Crystal & Space group & Method & Result \\
\hline
GdMg4Pd2Ag3 & I4/m & r²SCAN & volume per atom 18.5 Å^3/atom \\
monoclinic HfThBr8 & C2 & r2SCAN+rVV10 & net magnetization 0.00 μB/atom \\
trigonal Ga2Co2Mn & P-3m1 & GGA-PBE & volume per atom 13.6 Å^3/atom \\
Fe2UO6 & P-31c & r²SCAN & calculated E_gap 1.14 eV \\